Q: What does PBEsol give for Cu3Ni (I4/mmm) (+2% uniaxial strain along [100], other dimensions held) (remark: doubtful: the average over energy may be far from the value at the Fermi level itself, and can even change the other way)?
A: The density of states within about 0.2 eV of the Fermi level is 0.462 states/eV per atom.

Q: What does LDA give for rock-salt TiN (Fm-3m) (+0.75% (001) biaxial strain)?
A: The density of states within about 0.2 eV of the Fermi level is 0.413 states/eV per atom and the mean Fermi velocity is 7.154 10⁵ m/s.

Task: estimate the PBEsol result for MnFe3 (P4/mmm).
Answer: density of states within about 0.2 eV of the Fermi level 1.036 states/eV per atom, mean Fermi velocity 2.418 10⁵ m/s, spin polarisation near the Fermi level 41.88 % and largest spin moment on one atom 2.251 μB

Task: estimate the PBE result for GdTl3 (Pm-3m) (remark: doubtful).
Answer: density of states within about 0.2 eV of the Fermi level 0.789 states/eV per atom and spin polarisation near the Fermi level -42.38 %

Q: What does LAK give for CSi2 (P3m1)?
A: The density of states within about 0.2 eV of the Fermi level is 0.121 states/eV per atom.

Task: estimate the optB88-vdW result for ordered Sn0.5Ge0.5 (F-43m) (remark: doubtful).
Answer: density of states within about 0.2 eV of the Fermi level 0.057 states/eV per atom

Q: What does PBE give for InGa2AlSe6 (R3) (remark: doubtful)?
A: The density of states within about 0.2 eV of the Fermi level is 0.018 states/eV per atom.

Q: What does r2SCAN give for PdAl2 (Fm-3m)?
A: The density of states within about 0.2 eV of the Fermi level is 0.370 states/eV per atom and the mean Fermi velocity is 10.96 10⁵ m/s.

Task: estimate the vdW-DF-cx result for BiSbGa2Te6 (Pm) (-2.25% strain applied along the [010] axis).
Answer: density of states within about 0.2 eV of the Fermi level 0.359 states/eV per atom

Task: estimate the PBEsol result for MoLi7 (Fm-3m).
Answer: density of states within about 0.2 eV of the Fermi level 0.484 states/eV per atom, spin polarisation near the Fermi level -13.32 % and largest spin moment on one atom 2.609 μB

Task: estimate the r2SCAN+rVV10 result for Ga2Se2Te (R-3m) (same cell size and shape as Sb2Se2Te).
Answer: density of states within about 0.2 eV of the Fermi level 0.406 states/eV per atom

Task: estimate the LDA result for NiGaAs (F-43m).
Answer: density of states within about 0.2 eV of the Fermi level 0.319 states/eV per atom, mean Fermi velocity 7.166 10⁵ m/s, shear modulus (Hill average) 36.54 GPa, Young's modulus (Hill average) 100.4 GPa, elastic constant C11 173.2 GPa and elastic constant C12 112.8 GPa